First-principles data

amorphous InGaZnO4 (cooled at 3 K/ps), mean spectrum of 8 random O atoms, defect-free, quenched sample 1, 1 eV broadening, energy scale calibrated to ZnO's measured peak; r²SCAN with half a core hole (remark: such values missed their lab check; a learned potential made the glass); O K-edge absorption onset at a cross section of 0.25 Mb 532.12 eV; O K-edge XAS centroid (528–548 eV) 538.81 eV; O K-edge XAS peak position (only peak) 539.2 eV
amorphous In-Ga-Zn oxide (In:Ga:Zn = 2:1:1), O atom (of a hydroxyl; neighbours Ga at 1.98 Å (which has 4 O), Zn at 2.26 Å (5 O), In at 2.28 Å (6 O); H at 1.016 Å; 1.02 Å from the defect) at interstitial H (charge +1; as a hydroxyl; nearest metals Ga at 2.3 Å, Zn at 2.5 Å, In at 2.7 Å, Ga at 2.7 Å and Zn at 2.8 Å); r2SCAN (remark: not checked against measurements; a learned potential made the glass; without the cell's charged background, about 0.2 eV higher per unit of positive charge; with the core hole its sign may differ); O 1s BE shift (initial state only) vs. mean O BE of the defect-free film 0.88 eV; O 1s BE shift (initial state only, same atom, defective minus pristine) 1.25 eV
gas-phase reaction Fe(dmp)3 → Fe(dmp)2 + dmp, dmp: 3-dimethylaminopropyl; a collision-limit estimate on ωB97M(2)//PBE0-D3(BJ) (remark: not checked against measurements; a ground state's spin is unsure); upper-bound log10 k(p→∞) at 200 °C, with k in s⁻¹ 5.1; upper-bound log10 k(p→∞) at 300 °C, with k in s⁻¹ 8.1; upper-bound log10 k(p→∞) at 400 °C, with k in s⁻¹ 10.2
La,Al-codoped polar orthorhombic (Pca2_1) HfO<sub>2</sub> with La on 3.12% and Al on 3.12% of the cation sites and compensating vacancies on 1.56% of the O sites, zero external stress, single Hf<sub>30</sub>LaAlO<sub>63</sub> SQS cell, concerted ferroelectric switching by O migration across the cation layers via Pbcm; HSE06 on r²SCAN+rVV10 geometries (remark: not checked against measurements); polarisation switching barrier 178.3 meV per formula unit